DFT results

Q: What does DD-PBE0 on HSE06 geometries give for Ge on C's site next to a vacancy of C in C (Fd-3m) (charge +1, spin 1/2, about C2h symmetry, nucleus: Ge with 6 C at 2.02 to 2.04 Å, part of the defect, 2.02 Å from the atom with the most spin)?
A: The ∫(ρ↑ − ρ↓) dV over the atom's Voronoi cell is -0.006 electrons.

Task: estimate the PBEsol on HSE06 geometries result for a F–F defect pair (F_O–F_O) in theta-Al₂O₃ (charge -1, spin 1/2, on the O site with 3 Al at a mean 1.83 Å and the O site with 3 Al at a mean 1.79 Å, about C1 symmetry, nucleus: F with 2 Al at 1.81 to 1.82 Å, part of the defect, 3.0 Å from the atom with the most spin).
Answer: ∫(ρ↑ − ρ↓) dV over the atom's Voronoi cell 0.012 electrons

Task: estimate the r2SCAN on HSE06 geometries result for Cu on Ga's site in zinc-blende GaP (F-43m) (charge 0, spin 1, about C3v symmetry, nucleus: Cu with 4 P at 2.27 to 2.32 Å, part of the defect and with the most spin) (remark: sensitive to the k-mesh).
Answer: ∫(ρ↑ − ρ↓) dV over the atom's Voronoi cell 0.373 electrons

Task: estimate the PBEsol on HSE06 geometries result for a Pt substitutional on Si (Pt_Si) in 3C-SiC (3C polytype, charge 0, spin 1, about Cs symmetry, nucleus: Pt with 4 C at 2.04 to 2.05 Å, part of the defect and with the most spin) (remark: the ground state is unsure).
Answer: ∫(ρ↑ − ρ↓) dV over the atom's Voronoi cell 0.418 electrons

Task: estimate the r2SCAN on HSE06 geometries result for an Os substitutional on Si (Os_Si) in alpha-quartz SiO₂ (charge +2, spin 1, about C2 symmetry, nucleus: Si with 4 O at 1.58 to 1.72 Å, 3.27 Å from the atom with the most spin, mean of 2 alike) (remark: the ground state is unsure).
Answer: ∫(ρ↑ − ρ↓) dV over the atom's Voronoi cell 0.006 electrons

Q: What does PBEsol on HSE06 geometries give for a Ga–Ag defect pair (Ga_Zn–Ag_Zn) in ZnO (charge +1, spin 1/2, about C1 symmetry, nucleus: Ag with 4 O at 2.08 to 2.43 Å, part of the defect and with the most spin)?
A: The ∫(ρ↑ − ρ↓) dV over the atom's Voronoi cell is 0.337 electrons.

Q: What does hybrid DFT (HSE06) give for In on Si's site next to interstitial Cr in diamond cubic Si (Fd-3m) (charge 0, spin 5/2, about C3v symmetry, nucleus: In with 4 Si at 2.45 to 2.60 Å and 1 Cr at 2.64 Å, part of the defect, 2.64 Å from the atom with the most spin)?
A: The ∫(ρ↑ − ρ↓) dV over the atom's Voronoi cell is 0.051 electrons, the l = 0 projected spin population in the atom's PAW sphere is -0.003 electrons, the l = 1 component of the spin population in the atom's PAW sphere is 0.032 electrons and the atomic d spin population ρd (PAW sphere) is 0.011 electrons.

Q: What does hybrid DFT (HSE06) give for a Pd substitutional on Ti (Pd_Ti) in rutile (TiO₂) (charge -1, spin 1/2, about D2h symmetry, nucleus: Ti with 6 O at 1.87 to 2.00 Å, 3.58 Å from the atom with the most spin, mean of 4 alike)?
A: The ∫(ρ↑ − ρ↓) dV over the atom's Voronoi cell is 0.026 electrons, the l = 1 component of the spin population in the atom's PAW sphere is 0.001 electrons and the atomic d spin population ρd (PAW sphere) is 0.026 electrons.

Task: estimate the PBEsol on HSE06 geometries result for a H–W defect pair (Hᵢ–W_Hf) in ordered Hf₀.₅Zr₀.₅O₂ (Pc) (polar orthorhombic phase, Hf and Zr in alternate (001) planes, charge -1, spin 1, about C1 symmetry, nucleus: Hf with 7 O at 2.04 to 2.28 Å, 3.34 Å from the atom with the most spin).
Answer: ∫(ρ↑ − ρ↓) dV over the atom's Voronoi cell 0.014 electrons

Task: estimate the hybrid DFT (HSE06) result for Pt at an interstitial site (Ptᵢ) in GaAs (charge +1, spin 1/2, about C1 symmetry, nucleus: Pt with 3 As at 2.36 to 2.62 Å and 3 Ga at 2.43 to 2.73 Å, part of the defect, 2.36 Å from the atom with the most spin).
Answer: ∫(ρ↑ − ρ↓) dV over the atom's Voronoi cell 0.169 electrons, l = 0 projected spin population in the atom's PAW sphere -0.001 electrons and atomic d spin population ρd (PAW sphere) 0.176 electrons

Task: estimate the r2SCAN on HSE06 geometries result for a F–Nb defect pair (Fᵢ–Nb_Zr) in monoclinic ZrO₂ (P2₁/c) (charge -2, spin 1, about C1 symmetry, nucleus: Zr with 7 O at 2.03 to 2.30 Å, 3.39 Å from the atom with the most spin).
Answer: ∫(ρ↑ − ρ↓) dV over the atom's Voronoi cell 0.011 electrons

Task: estimate the hybrid DFT (HSE06) result for a Ti–Mg defect pair (Ti_Hf–Mg_Hf) in monoclinic HfO₂ (charge -1, spin 1/2, about C1 symmetry, nucleus: Ti with 7 O at 1.78 to 2.40 Å, part of the defect, 4.2 Å from the atom with the most spin) (remark: this charge is never the stable one).
Answer: ∫(ρ↑ − ρ↓) dV over the atom's Voronoi cell 0.000 electrons